Simulation summary

L12 Al₃Ti, Pt atom occupying an Al lattice site, 1 in 24 by MS-PBEl (remark: doubtful: it includes the strain energy of another functional's geometry) => energy of substitution -2.7 eV
Co₄Hf₃Ge₂Si₂ (C2/m), Y atom occupying a Hf lattice site (6-fold site), 1 in 9 by r²SCAN+SOC (remark: doubtful: it includes the strain energy of another functional's geometry) => energy of substitution -0.1 eV